* Ga2Au2AgY [P-3m1]: DFT (r2SCAN) absorptive part of the interband relative permittivity at 0.5 eV 90, absorptive part of the interband relative permittivity at 0.75 eV 40, absorptive part of the interband relative permittivity at 1 eV 31, absorptive part of the interband relative permittivity at 1.25 eV 24, absorptive part of the interband relative permittivity at 1.5 eV 18, absorptive part of the interband relative permittivity at 2 eV 11